* In6BiPt3 [Cm]: PET-OMat-S (machine-learned potential) (remark: doubtful: the cell and its end members may not have kept one structure) energy of mixing from In3Bi2 and In3Pt2 in the P-3m1 structure 63.95 meV/atom